Calculated properties

Crystal & Functional & Remark & Reaction enthalpy at 298 K [kJ/mol] \\
\hline
the gas-phase reaction SiMe3(NHSiMe3) + H2O → SiMe2(NHSiMe3)(OH) + CH4 & ωB97M(2)//PBE0-D3(BJ) & - & -112.6 \\
gas-phase reaction B(OEt)3 → B(OH)(OEt)2 + C2H4 & ωB97M(2)//PBE0-D3(BJ) & not checked against measurements & 59.8 \\